First-principles data

- ZrNBr (P4/nmm): r²SCAN+rVV10 min. optical phonon freq. -15 1/cm, ω_max(Γ) with LO–TO splitting 707 1/cm
- LuZn2Ga2 (I4/mmm, tetragonal): r²SCAN min. optical phonon freq. 66 1/cm, maximum zone-center phonon frequency without the nonanalytic correction 274 1/cm, lutetium vibration frequency with the remaining atoms frozen 74 1/cm
- Rb2ZrSe3 (Cmcm): r²SCAN+rVV10 min. optical phonon freq. 12 1/cm, ω_max(Γ) with LO–TO splitting 315 1/cm, combined spectral width of the hyperbolic regions 148 1/cm
- Na2Ba2UO2S4 (P-1, triclinic): r²SCAN+rVV10 min. optical phonon freq. 63 1/cm, ω_max(Γ) with LO–TO splitting 730 1/cm, combined spectral width of the hyperbolic regions 246 1/cm
- Rb3V5O14 (P31m, trigonal): r²SCAN+rVV10 min. optical phonon freq. 59 1/cm, ω_max(Γ) with LO–TO splitting 1054 1/cm, frequency ω for in-phase motion of rubidium and its periodic copies 91 1/cm
- beryllium diazide (P4_2/m, tetragonal): r²SCAN+rVV10 min. optical phonon freq. 108 1/cm, ω_max(Γ) with LO–TO splitting 2310 1/cm, combined spectral width of the hyperbolic regions 275 1/cm, wavenumber of the lowest infrared-active vibration 678 1/cm
- ordered W0.5Mo0.5O3 (R3, rhombohedral): r²SCAN+rVV10 min. optical phonon freq. 92 1/cm, ω_max(Γ) with LO–TO splitting 1039 1/cm
- plumbous iodide (Fd-3m, cubic): r²SCAN+rVV10 min. optical phonon freq. 23 1/cm, frequency of the highest phonon mode 123 1/cm
- rock-salt PbTe (Fm-3m): r²SCAN+rVV10 min. optical phonon freq. 36 1/cm, ω_max(Γ) with LO–TO splitting 119 1/cm
- VO2(ClO2) (P1, triclinic): r²SCAN+rVV10 min. optical phonon freq. 105 1/cm, ω_max(Γ) with LO–TO splitting 1029 1/cm, combined spectral width of the hyperbolic regions 635 1/cm, wavenumber of the lowest infrared-active vibration 105 1/cm
- lithium hexachlorohafnate (C2/m, monoclinic): r²SCAN+rVV10 min. optical phonon freq. 88 1/cm, ω_max(Γ) with LO–TO splitting 375 1/cm, combined spectral width of the hyperbolic regions 137 1/cm, wavenumber of the lowest infrared-active vibration 115 1/cm
- zinc squarate (I-4, tetragonal): r²SCAN+rVV10 min. optical phonon freq. 119 1/cm, ω_max(Γ) with LO–TO splitting 1840 1/cm, combined spectral width of the hyperbolic regions 272 1/cm, wavenumber of the lowest infrared-active vibration 119 1/cm
- TiB2O5 (Amm2, orthorhombic): r²SCAN+rVV10 min. optical phonon freq. -128 1/cm, ω_max(Γ) with LO–TO splitting 1556 1/cm
- TlIBr2 (R-3m, rhombohedral): r²SCAN+rVV10 min. optical phonon freq. 13 1/cm, ω_max(Γ) with LO–TO splitting 210 1/cm, frequency ω for in-phase motion of thallium and its periodic copies 25 1/cm
- NaTl2TaTe4 (I-42m, tetragonal): r²SCAN+rVV10 min. optical phonon freq. 28 1/cm, ω_max(Γ) with LO–TO splitting 224 1/cm
- LiNiAs (Pnma, orthorhombic): r²SCAN min. optical phonon freq. 85 1/cm, maximum zone-center phonon frequency without the nonanalytic correction 363 1/cm, RMS phonon frequency 237 1/cm
- β-sodium azide: r²SCAN+rVV10 min. optical phonon freq. 126 1/cm, ω_max(Γ) with LO–TO splitting 2277 1/cm, frequency ω for in-phase motion of sodium and its periodic copies 195 1/cm
- Ga2O3 (R3m): r²SCAN+rVV10 min. optical phonon freq. 131 1/cm, ω_max(Γ) with LO–TO splitting 810 1/cm, combined spectral width of the hyperbolic regions 442 1/cm
- Tl2BeSiTe4 (I-42m, tetragonal): r²SCAN+rVV10 min. optical phonon freq. 19 1/cm, ω_max(Γ) with LO–TO splitting 444 1/cm, frequency ω for in-phase motion of thallium and its periodic copies 44 1/cm
- Cs2HfI6 (Fm-3m): r²SCAN+rVV10 min. optical phonon freq. 19 1/cm, ω_max(Γ) with LO–TO splitting 172 1/cm
- bismuth(III) fluoride (Pmmn, orthorhombic): r²SCAN min. optical phonon freq. -115 1/cm
- GeBr2 (P-3m1): r²SCAN+rVV10 min. optical phonon freq. 37 1/cm, ω_max(Γ) with LO–TO splitting 216 1/cm
- cubic perovskite caesium calcium chloride: r²SCAN+rVV10 min. optical phonon freq. 55 1/cm, frequency of the highest phonon mode 330 1/cm
- K2Pb2O3 (I2_13, cubic): r²SCAN+rVV10 min. optical phonon freq. 57 1/cm, ω_max(Γ) with LO–TO splitting 622 1/cm, frequency ω for in-phase motion of potassium and its periodic copies 142 1/cm